DFT results

amorphous oxide with a metal composition of In:Ga:Zn = 10:1:1, nearest metal to an H on metal at interstitial H (charge -1)
functional: HSE06 ΔSCF on r²SCAN geometries
remark: not checked against measurements; a learned potential made the glass; without the cell's charged background, about 0.2 eV higher per unit of positive charge; some sites aren't minima in HSE06; some sites include a lasting rearrangement of the glass; most sites probably have a lower form
ΔE$_{B}$(In 3d) relative to the In average in the defect-free film (mean of 24 sites where the atom is In): -0.11 eV
lowest In 3d binding energy shift among 24 In sites with respect to the In average in the defect-free film: -0.61 eV
highest indium 3d binding-energy shift among the 24 sites occupied by indium, with that element's mean in the defect-free film taken as zero: 0.32 eV
average In 3d binding energy of the 10 sites bonded to 4 O and 1 H minus the average for In in the defect-free film: 0.04 eV
average In 3d binding energy of the 14 sites bonded to 5 O and 1 H minus the average for In in the defect-free film: -0.22 eV

reaction Pt(MeCp)(CH3)3* + H* → Pt(MeCp)(CH3)2* + CH4* on Pt(111)
functional: harmonic transition-state theory on r²SCAN+rVV10//rev-vdW-DF2
remark: the same calculation in rev-vdW-DF2 missed its lab check on barriers; an adsorbate's ring lies on the surface, and has nearly left its metal
log10 of the reverse rate constant in s⁻¹ at 300 °C, per site at unit coverages: -16.6

the gas-phase reaction MoCl4(NCMe)2 → MoCl4(NCMe) + MeCN, NCMe: acetonitrile
functional: ωB97M-V//PBE0-D3(BJ)
remark: this method missed its lab check
reaction Gibbs free energy at 298 K and 1 bar: 0.0 kJ/mol
reaction Gibbs free energy at 500 K and 1 bar: -33 kJ/mol
reaction Gibbs free energy at 700 K and 1 bar: -66 kJ/mol

a-In-Zn-O (cation ratio In:Zn = 5:1), In atom (bonded to 7 O at 2.10 to 2.55 Å), defect-free, quenched sample 3
functional: r²SCAN
remark: such values missed their lab check, which had only other elements; a learned potential made the glass
¹¹⁵In quadrupole coupling C_Q (eQV_zz/h): 170 MHz
EFG asymmetry parameter η: 0.73